{"compound": "trigonal Hf₂ZrSe₆", "space_group": "P3̄m1", "system": "Cl-on-Se substitution (site 2 of 3), site fraction 1/24", "method": "PBE+D3(BJ)", "substitution energy [eV]": -0.77}